Compound & Space group & Case & Method & Remark & Result \\
\hline
bare Ru(0001) slab & - & reaction tBuCOOH → C5H9O2* + H* (by C-H scission; tBuCOOH = pivalic acid), in-plane cell area 1.01 nm², pressure of the gas 10 Pa & transition-state theory on rev-vdW-DF2//r²SCAN+rVV10 & this method missed its lab check on sticking probabilities; with estimated vibrations & base-10 logarithm of the unimolecular rate constant from the adsorbed state in s⁻¹ at 250 °C 5.2 \\
the gas-phase reaction Mg(iBu)2 → MgH(iBu) + Me2C=CH2 & - & - & CCSD(T)//PBE0-D3(BJ) & not checked against measurements & enthalpy change of the reaction at 298 K 87.4 kJ mol⁻¹ \\
Nb at the Σ3 (112)[1-10] symmetric tilt grain boundary in bcc Mo & - & most stable site, one solute atom per 0.73 nm² & r2SCAN & - & closest Nb-Mo separation at the solute atom 2.75 angstrom; net Bader charge of the Nb solute 0.69 e; niobium solute atomic volume from Voronoi analysis 16.6 Å³ \\
an intermediate of the gas-phase abstraction RuCl2(CO)3 + H → RuCl(CO)3 + HCl & - & doublet, with both the old and the new bonds, off the path & ωB97M-V//ωB97X-D3(BJ) & not checked against measurements & ΔH(298 K) relative to separated reactants -179.1 kJ mol⁻¹ \\
a-SiO$_{2}$ with 4.1 OH/nm² & - & etch step (*O)SiF3 + HF(g) + HF(g) → *OH + HF(g) + SiF4(g) (HF breaking the last Si-O back bond, with a second HF as the proton's relay; once the site has reacted with 1 HF), 1.45 nm² cell, Si site starting with 1.56, 1.57 and 1.57 Å bonds to F and one 1.59 Å bond to O & RPBE//r²SCAN+rVV10 & not checked against measurements; one patch of a glass that a learned potential made; one site of one small amorphous model; the surface is metastable, as it has a lower form & E$_{coads}$ of both molecules before reaction (negative if bound) -0.79 eV; overall reaction energy, separated reactants to separated products -0.55 eV; reaction energy to the adsorbed products, referenced to the separated reactants, excluding desorption -0.53 eV; energy change on desorption of both gaseous products -0.02 eV \\
a-Al$_{2}$O$_{3}$ (7.2 OH/nm²) & - & reaction O-H* + SiMe2(NMe2)2 → O-SiMe2(NMe2)* + HNMe2 (SiMe2(NMe2)2 = bis(dimethylamino)dimethylsilane), 1.11 nm² surface unit cell & optB88-vdW//r²SCAN+rVV10 & not checked against measurements; one patch of a glass that a learned potential made; the slab has a lower form & overall reaction energy, separated reactants to separated products -1.09 eV \\
polar orthorhombic (Pca21) Hf0.5Zr0.5O2 with Y on 6.25% of the cation sites and compensating vacancies on 1.56% of the O sites & - & (001) film at 0% biaxial strain, one quasi-random Hf15Zr15Y2O63 cell, single domain, axis 1 the long one and 3 along the polarization as counted from fluorite & PBEsol & not checked against measurements & stiffness matrix element C44 81 GPa; stiffness matrix element C55 77 GPa; stiffness matrix element C66 112 GPa \\
*CH$_{3}$OH → *CH$_{2}$OH + *H on the Co/Si-terminated CoSi(100) facet & - & - & optB88-vdW//rev-vdW-DF2 & not checked against measurements & energy change of the surface reaction, each species adsorbed on its own 0.41 eV \\
beta-Si$_{3}$N$_{4}$ & P6$_{3}$/m, no. 176 & Pd on the Si site, lowest-energy structure taken separately for each charge & DD-r²SCAN & the spin is unsure; the supercell may bias an open shell's anisotropy; not checked against measurements & min eig(P$_{ij}$), elastic dipole tensor, q = -1, E$_{F}$ − E$_{VBM}$ = 0 (positive for expansion) 14.6 eV; intermediate principal double-force moment of the defect (elastic dipole, positive = expansive), charge -1, Fermi level at the top of the valence band 22.1 eV; largest principal value of the elastic dipole tensor in charge state -1 with the Fermi level at the VBM (positive for lattice expansion) 22.4 eV \\
gas-phase ion-pair formation e⁻ + SeH(SiMe3) → SeH⁻ + SiMe3⁺ + e⁻ & - & - & ωB97M-V//ωB97X-D3(BJ) & not checked against measurements & 0 K thermochemical threshold energy 7.53 eV \\
pristine NiAl(110) & - & reaction [C6H6N]* + MoCl5 → Cl* + [C6H6N]MoCl4 at a full inhibitor layer of aniline (bound by aniline → C6H6N* + ½ H2; 4.3 per nm²), in-plane cell area 0.92 nm², pressure of the gas 10 Pa & transition-state theory on r²SCAN+rVV10 & not checked against measurements; a lower path may exist; from a constrained structure, not a true saddle; the adsorbed precursor is ionized, so this holds only at about one per cell; the top may be a constrained point on the way into the layer; with estimated vibrations & Arrhenius activation energy of the reaction from the adsorbed state at 400 °C 2.00 eV; base-10 logarithm of the Arrhenius A factor for reaction from the adsorbed precursor state in s⁻¹ at 400 °C 12.6; base-10 logarithm of the unimolecular rate constant from the adsorbed state in s⁻¹ at 400 °C -2.3 \\
elementary reaction Ta(NH)F$_{3}$* + H* → Ta(NH)F$_{2}$* + HF* on ε-TaN(10$\bar{1}$1) with N termination & - & - & harmonic transition-state theory on r²SCAN+rVV10//rev-vdW-DF2 & the same calculation in rev-vdW-DF2 missed its lab check on barriers; only an estimate, as no saddle converged; a reactant or product has no intact minimum & lg(k$_{f}$/s⁻¹) at 200 °C, site-normalised, unit coverages -17.4; lg(k$_{f}$/s⁻¹) at 300 °C, site-normalised, unit coverages -11.9; lg(k$_{f}$/s⁻¹) at 400 °C, site-normalised, unit coverages -8.1 \\
amorphous oxide with a metal composition of In:Ga:Zn = 1:1:4 & - & O atom (bonded to 4 Zn at 1.98 to 2.05 Å), quenched structure 4, no defects & r²SCAN with semicore states & such values missed their lab check; a learned potential made the glass & ¹⁷O quadrupolar coupling constant C_Q 2.05 MHz \\
gas-phase protolysis Co(tmeda)Cl2 + HCOOH → Co(tmeda)(HCOO)Cl + HCl & - & tmeda: tetramethylethylenediamine & PW6B95-D3(BJ)//ωB97X-D3(BJ) & the same calculation in ωB97M-V missed its lab check on transition metals' reaction enthalpies & ΔH of reaction at 298 K 29.5 kJ mol⁻¹ \\
RhBi$_{3}$ & Pnma, no. 62 & at the r2SCAN equilibrium geometry, lattice constants ordered b < a < c & PBEsol & without dispersion, so weakly bound layers or chains may lie too far apart & average carrier speed at the Fermi level 4.77 ×10⁵ m/s \\
gas-phase ion-pair formation e⁻ + Rh(C5Me5)(CO) → Rh(C5Me5)⁻ + CO⁺ + e⁻ & - & - & PBE0-D3(BJ)//ωB97X-D3(BJ) & not checked against measurements; a ground state's spin is unsure & 0 K thermochemical threshold energy 15.58 eV \\